Calculated properties

rhombohedral scandium indium gallium nitride Sc₂In₂GaN₅ [R3m], under uniaxial strain of +1% in the [0001] direction by DFT (r2SCAN) => conduction-band effective mass 0.41 m_e
cubic intermetallic AuCd [Pm3̄m], at the lattice parameters of AuZn by rVV10 => bulk elastic modulus 227 GPa